Formula & Space group & Method & Calculated band-gap energy [eV] \\
\hline
In2WO6 & P2_12_12_1, orthorhombic & HSE & 4.21 \\